Crystal	Space group	System	Method	Remark	Result
Al2TiS4	No. 115	-	HSE06+D3	-	magnetization M 0.00 μB per atom
CuAlSnF7	No. 1	-	r²SCAN+rVV10	-	E_form -2.80 eV per atom
Sr3Ca2O5	P63/mmc	-	DFT-r2SCAN	-	density ρ 4.47 g/cm^3; ΔE vs. competing phases 42 meV per atom; cohesive energy Ec 5.41 eV per atom
Ni2Ir2S5	Pbcn	-	r²SCAN+rVV10	-	E_form -0.42 eV per atom
Ni3PdH	No. 221	-	DFT-PBEsol	-	calculated band-gap energy 0.00 eV
Fe3RhO6	No. 33	-	r²SCAN+U	-	incompressibility 190 GPa
Ti5Ge	No. 12	nonmagnetic calculation	DFT-r2SCAN	-	atomic volume 16.9 Å^3/atom
W2PoO8	No. 227	-	DFT-r2SCAN	-	atomic volume 29.0 Å^3/atom
Hf7Si	No. 12	-	DFT-r2SCAN	-	density ρ 12.64 g/cm^3; ΔE vs. competing phases 51 meV per atom; cohesive energy Ec 6.39 eV per atom; DOS at the Fermi level 0.58 per eV per atom
YWSbO7	No. 2	-	r²SCAN+rVV10	-	atomic volume 12.0 Å^3/atom
AgCo2O4	No. 12	-	r²SCAN+U	-	E_form -0.78 eV per atom
HfTi2N4	No. 62	-	DFT-r2SCAN	-	density ρ 7.50 g/cm^3; ΔE vs. competing phases 54 meV per atom; cohesive energy Ec 6.69 eV per atom
ZnBe3MoN4	R3m	-	DFT-r2SCAN	-	calculated band-gap energy 1.35 eV
SnVO3F	No. 4	-	r²SCAN+rVV10	the magnetic order is undecided	magnetization M 0.33 μB per atom
La2Sn2O5	No. 2	-	r²SCAN+rVV10	-	density ρ 6.01 g/cm^3; ΔE vs. competing phases 115 meV per atom; cohesive energy Ec 5.98 eV per atom
CuHg	No. 221	-	r²SCAN+rVV10	-	atomic volume 15.8 Å^3/atom
Li11RhGa4	No. 215	-	DFT-r2SCAN	-	density ρ 3.11 g/cm^3; cohesive energy Ec 2.43 eV per atom; DOS at the Fermi level 0.405 per eV per atom
SrBe(CO3)2	No. 5	-	DFT-HSE06	-	HSE06 Young's modulus 61 GPa; G 24 GPa; B0 44 GPa; G_min 6.1 GPa; relative contribution of the least compressible direction to the bulk compressibility -9.1 %
ZnBe3WN4	No. 160	-	DFT-r2SCAN	-	density ρ 7.26 g/cm^3; ΔE vs. competing phases 85 meV per atom; cohesive energy Ec 5.26 eV per atom
Pb5(PO4)2(P2O7)	No. 166	-	r²SCANh	-	calculated min. direct gap 4.63 eV; density ρ 6.81 g/cm^3; ΔE vs. competing phases 93 meV per atom
HfZnP	No. 143	-	r²SCAN+rVV10	-	E_form -0.88 eV per atom
Si2Bi2Se	No. 10	-	r²SCAN+rVV10	-	E_form -0.07 eV per atom
FeScRuO5	P-1	-	r²SCAN+U	-	atomic volume 11.2 Å^3/atom
La4Co5Ru	No. 2	-	DFT-r2SCAN	-	maximum on-site magnetic moment 1.70 μ_B; saturation magnetisation μ_0M_s 0.00 T; absolute value of the spin polarization at EF 0.00 %; energy by which FM order is favored over the best competing order -40 meV per magnetic atom